DFT results

Compound	Symmetry	Method	Remark	Magnetization M [μB per atom]
Ni₃BiSbSe₂	No. 166	r2SCAN meta-GGA	-	0.00
GdPtAl₂	No. 63	r2SCAN meta-GGA	the magnetic order is undecided	0.00
Zn3NiO4	Pm-3m	r2SCAN+U	-	0.00
CsBi₂Br₇	No. 2	HSEsol	-	0.00
Th(AsO4)Cl	Cmcm	r2SCAN meta-GGA	-	0.00
SrSeO3	P213	GGA-PBE	-	0.00
Sr₄Fe₄O₁₁	No. 139	r2SCAN meta-GGA	-	0.00
K2NiI6	P4/mnc	r2SCAN+rVV10	-	0.22
KRh₂Te₂	No. 139	r2SCAN meta-GGA	-	0.18
ZrPtAl	No. 62	r2SCAN meta-GGA	-	0.00
BaAg(CN)₃	No. 11	r2SCAN meta-GGA	-	0.00
BaSr2O2(O2)	Immm	r2SCAN meta-GGA	-	0.00
ScCr2O3Cl3	Pmmn	r2SCAN+rVV10	the magnetic order is undecided	0.67
Zr₈Au₄C₃	No. 166	r2SCAN meta-GGA	-	0.00
P₂S₈	No. 1	r2SCAN meta-GGA	-	0.00
Pb₂LuSbO₆	No. 225	r2SCAN meta-GGA	-	0.00
monoclinic double perovskite Sr₂CaMoO₆	-	r2SCANh	-	0.00
TiNi₆Sb	No. 123	r2SCAN meta-GGA	-	0.00
Fe₃V₅O₁₂	No. 1	r2SCAN+U	-	0.25
AlHSe	P-1	r2SCAN+rVV10	-	0.00
K₃Fe₂O₃(PO₄)	No. 8	GGA-PBE	-	0.00
SrZn₂As₂	No. 164	r2SCAN meta-GGA	-	0.00
SrAl₂Se₄	No. 66	r2SCAN+rVV10	-	0.00
Pt₅Al₃	No. 65	GGA-PBE	-	0.00
PrAsOS₂	No. 14	GGA-PBE	4f moments left out	0.00
MAX-phase Mn₂GaC	-	GGA-PBE	-	0.91
Sr2Mg15Al2	R-3m	r2SCAN meta-GGA	-	0.00
Li₂FeO₄	No. 31	r2SCAN+U	-	0.29
Mn₂OF₃	No. 2	r2SCAN+U	-	0.00
Gd₂Pd₄InSn	No. 123	GGA-PBE	-	0.00
cubic sodium tungstate	-	r2SCANh	-	0.00
Ca₂Ni₃Ge₂	No. 51	r2SCAN meta-GGA	-	0.00